Computed values

the gas-phase protolysis Si(CH3)3(N(CH3)2) + CH3C(O)OH → Si(CH3)2(N(CH3)2)(OC(CH3)(O)) + CH4 by ωB97X-D3(BJ) -> Si-O distance (new bond in the first product) 1.72 Å, Si-O Mayer bond order (new bond in the first product) 1.01, Hirshfeld charge on the Si in the first product 0.46 e, H-C distance (new bond in the second product) 1.10 Å, H-C Mayer bond order (new bond in the second product) 1.00
single C atom inserted into amorphous Ta4N, in one cell, at the highest saddle of the easiest endless path, with nearby atoms Ta 2.03, Ta 2.04, Ta 2.25, Ta 2.26, Ta 2.28 Å away, without zero-point energy by PBEsol on rescaled r2SCAN geometries (remark: not checked against measurements; for H in metallic glasses such barriers are mostly above the measured ones; a learned potential made the glass) -> activation energy of permeation (per atom, from diamond) 0.71 eV
clean (110)-oriented In0.5Ga0.5As surface, C atom (bonded to 3 F and C; one of 2 alike) of intact adsorbed hexafluoroacetylacetone (enol), adsorbed at an areal density of 0.69/nm² by r2SCAN on r2SCAN+rVV10 geometries (remark: the alloy is an ordered stand-in; less sure, as electrons probably drifted into a level that the hole pulls down) -> Bader charge of C (with the core hole, counting its charge) 0.84 e, adsorbate's gain of Bader electrons with the core hole (which overstates the charge transfer) 0.26
interstitial O2 molecule in a-GaZnO with Ga:Zn = 1:5 by r2SCAN (remark: a learned potential made the glass; not checked against measurements; it may sooner change its charge at most sites; a lower hop is often missed; one hop doesn't show how mobile it is) -> standard deviation over sites beside voids of the lowest single-hop barrier (charge 0, O2 moves to another place) 0.38 eV